Computed values

gas-phase reaction RuCp2 + Si(NH2)4 → Ru(NH2)Cp + Si(NH2)3(cyclo[CHCHCHCHCH]), second reactant: a molecular model of an amino group; surface modeled: silicon nitride
functional: transition-state theory with Eckart tunneling on ωB97M-V//ωB97X-D3(BJ)
remark: not checked against measurements; in ωB97M-V at 300 °C it's limited by the products' separation, so only an upper bound; a second search found a slower path, over a saddle
log10 of the reaction probability per collision (200 °C, high-pressure limit): -34.6
log10 of the reaction probability per collision (300 °C, high-pressure limit): -28.1
log10 of the reaction probability per collision (400 °C, high-pressure limit): -24.4

gas-phase protolysis Ni(EtCp)2 + HCOOH → Ni(EtCp)(HCOO) + EtCpH, EtCpH: 1-ethylcyclopentadiene
functional: transition-state theory with Eckart tunneling on ωB97M-V//ωB97X-D3(BJ)
remark: this method missed its lab check on rates
log10 of the reaction probability per collision (100 °C, high-pressure limit): -14.1
log10 of the reaction probability per collision (200 °C, high-pressure limit): -12.5
log10 of the reaction probability per collision (300 °C, high-pressure limit): -11.3
log10 of the reaction probability per collision (400 °C, high-pressure limit): -10.5

gas-phase reaction (C5H5)Rh(CH2CHCHCH2) + HI → Rh(CH2CHCHCH2)I + cyclopentadiene
functional: transition-state theory with Eckart tunneling on ωB97M-V//ωB97X-D3(BJ)
remark: this method missed its lab check on rates
log10 of the reaction probability per collision (100 °C, high-pressure limit): -14.3
log10 of the reaction probability per collision (200 °C, high-pressure limit): -12.3
log10 of the reaction probability per collision (300 °C, high-pressure limit): -10.9
log10 of the reaction probability per collision (400 °C, high-pressure limit): -10.0

gas-phase proton-transfer reaction WHCl5 + H2 → WH2Cl4 + HCl
functional: transition-state theory with Eckart tunneling on ωB97M-V//ωB97X-D3(BJ)
remark: this method missed its lab check on rates; a lower saddle may exist
log10 of the reaction probability per collision (100 °C, high-pressure limit): -15.8
log10 of the reaction probability per collision (200 °C, high-pressure limit): -13.2
log10 of the reaction probability per collision (300 °C, high-pressure limit): -11.5
log10 of the reaction probability per collision (400 °C, high-pressure limit): -10.3